Calculated properties

Task: estimate the DFT (PBEsol) result for tetragonal Mg4Sr2Ba2Si3Ge [I4mm].
Answer: density of states within about 0.4 eV of the Fermi level 0.160 states/eV per atom

Task: estimate the hybrid DFT (HSE06) result for monoclinic NbTaAsP3 [Cm].
Answer: volume 16 Å³ per atom

Task: estimate the vdW-DF3-opt1 result for tetragonal PbV2 [I4/mmm].
Answer: density of states within about 0.2 eV of the Fermi level 0.685 states/eV per atom and mean Fermi velocity 2.986 10⁵ m/s

Q: What does LC-ωPBE give for monoclinic AuP2 [P21/c]?
A: The theoretical smallest direct gap is 4.626 eV.